Compound; Symmetry; System; Method; Remark; Result; experiment
Ba₂SrGe₆; Immm, No. 71; (100) face, thickness t = 9.3 Å; DFT-r2SCAN; -; "⟨dNN⟩ 2.693 Å; slab thickness d between the centres of the outermost atoms 7.310 Å; shortest interatomic contact 2.389 Å"; -
W₆Ag; R-3, No. 148; (10-10) face, thickness t = 3.4 Å; optB88-vdW; doubtful: it includes the strain energy of another functional's geometry; surface energy γ 2.63 J m-2; -
beta-cristobalite SiO2; I-42d; -; DFT-PBEsol; -; "optical absorption threshold at 10 per micron 7.680 eV; reflectivity at 589 nm 4.264 %; real refractive index (589 nm) 1.520; extinction coefficient k at 589 nm 0.000; real refractive index (193 nm) 1.701; extinction coefficient k at 193 nm 0.002"; SiO2 (tridymite): refractive index = 1.47 (average)
Sr2Ga2Al; C2/m; (010) surface, 6.9 Å film; DFT-r2SCAN; -; electron work function 3.04 eV; -
Sb₆S₄Se₂Te₃; Cm, No. 8; -; HSE06+D3(BJ); doubtful; direction-averaged hole mass mh (harmonic mean) 0.482 m_e; -
Sr₄Ni₂AgAuAl₈; Cm, No. 8; -; MACE-MPA-0 (machine-learned potential); -; cell volume per atom 22.2 A^3/atom; -
Sr₂CuO₂Cl; R-3m, No. 166; N at the O position (NO), substitution level 1/8; N12; doubtful: it includes the strain energy of another functional's geometry; substitutional energy 5.05 eV; -
Te2Se; R3m; sheet, 4 layers; HSE06+D3(BJ); doubtful; electron work function 6.03 eV; -
Cs₂TaSI₅; I4mm, No. 107; Br at the S position (BrS), substitution level 1/4; rev-vdW-DF2; doubtful: it includes the strain energy of another functional's geometry; substitutional energy -0.07 eV; -
LiSn₃BiTe₅; R3m, No. 160; -; PET-OMAD-S (machine-learned potential); without LO-TO splitting; highest Γ-point phonon frequency 233 cm-1; -
Nb4InC2O; P-6m2; neutral In vacancy, 32-atom cell; WC; -; D(E) averaged from about 0.4 eV below to about 0.4 eV above EF 0.419 states/eV per atom; -
At₂Br; C2, No. 5; nanosheet, 3-layer; r2SCAN+D3(BJ); -; cleavage energy 0.22 J m-2; -
MnFe₃Co; Imm2, No. 44; (110) face, thickness t = 6.0 Å; DFT-r2SCAN; doubtful: it includes the strain energy of another functional's geometry; surface energy γ 2.07 J m-2; -
CaLa₂O₄; Fd-3m, No. 227; -; DD-PBE0; -; "calculated largest spacing between adjacent energy levels near the Fermi level 6.273 eV; calculated HOMO-LUMO energy gap ΔEHL 6.273 eV"; -
Zr₂N; I4₁/amd, No. 141; As at the N position (AsN), substitution level 1/10; DFT-PBEsol; -; D(E) averaged from about 0.4 eV below to about 0.4 eV above EF 0.491 states/eV per atom; -
La₂PtSe; R-3m, No. 166; (10-10) face, thickness t = 12.0 Å; HSE03; -; electron work function 3.21 eV; -
BaSi2; P4332; Br substituting for Si, 1 in 16; DFT-r2SCAN; -; "lattice parameter a 6.844 Å; average nearest-neighbor distance at the 3-coordinate dopant site 3.087 Å; lattice volume change on a per-atom basis 4.585 %"; -
ZrNi₂Si₂; I4/mmm, No. 139; (100) face, thickness t = 7.5 Å; DFT-HSE06; doubtful: it includes the strain energy of another functional's geometry; surface energy γ 2.51 J m-2; -
Ta₂NbAsP₂; Amm2, No. 38; (010) face, thickness t = 10.0 Å; r2SCAN+D3(BJ)-ATM; doubtful; electron work function 4.28 eV; -
Ca2Zn3Ga4Sn; C222; Cd substituting for Zn (8-fold site), 1 in 9; AM05; -; D(E) averaged from about 0.4 eV below to about 0.4 eV above EF 0.258 states/eV per atom; -
Zr₂Ti₃RuN₆; C2/m, No. 12; -; DFT (LDA); -; ΔHf -1.70 eV per atom; -
TiTaCu; P4/nmm, No. 129; (100) face, thickness t = 4.8 Å; DFT-HSE06; doubtful: it includes the strain energy of another functional's geometry; surface energy γ 2.26 J m-2; -
PtTa₂Se₆; -; nanosheet; DFT-PBEsol; -; electron work function 5.03 eV; -
Hf₃C₂Sn MAX phase; -; Al at the Sn position (AlSn), substitution level 1/6; DFT-r2SCAN; -; "lattice parameter a 3.318 Å; lattice parameter c 19.67 Å; average nearest-neighbor distance at the 12-coordinate dopant site 3.179 Å; lattice volume change on a per-atom basis -0.546 %"; -